Calculated properties

GGA-PBEsol run on Ir1 Sb2 Sc6(10-10) slab in P-62m, 13.2 Å thick film finished: electronic density of states near the Fermi level (within about 0.2 eV) = 1.208 states/eV per atom
GGA-PBEsol run on Cu1 Mg2 Y2(110) slab in Ibam, 11.5 Å thick film finished: electronic density of states near the Fermi level (within about 0.2 eV) = 1.129 states/eV per atom
r²SCAN run on Mg4Ag3Sn in R-3m, (11-20) surface, 11.8 Å film finished: electronic density of states near the Fermi level (within about 0.2 eV) = 0.342 states/eV per atom
r²SCAN+SOC run on Al5 Ta1 Ti4 in P2/m finished: electronic density of states near the Fermi level (within about 0.2 eV) = 0.712 states/eV per atom
r²SCAN run on Co2 Cu1 Ru3(010) slab in Amm2, 6.6 Å thick film (remark: doubtful) finished: electronic density of states near the Fermi level (within about 0.2 eV) = 0.883 states/eV per atom, spin polarization P close to the Fermi level = -9.48 %, maximum atom-resolved spin moment = 2.100 Bohr magnetons
GGA-PBEsol run on Ag2 Pd1 in I4/mmm finished: electronic density of states near the Fermi level (within about 0.2 eV) = 0.361 states/eV per atom, Fermi velocity averaged over the Fermi surface = 8.806 10⁵ m/s
r²SCAN run on Al2 Gd1 Si2 in P-3m1 finished: electronic density of states near the Fermi level (within about 0.2 eV) = 0.320 states/eV per atom, spin polarization P close to the Fermi level = 10.80 %, maximum atom-resolved spin moment = 6.841 Bohr magnetons
r²SCAN run on Pd1 Pt1 Sb2(10-10) slab in P-3m1, 14.3 Å thick film finished: electronic density of states near the Fermi level (within about 0.2 eV) = 0.382 states/eV per atom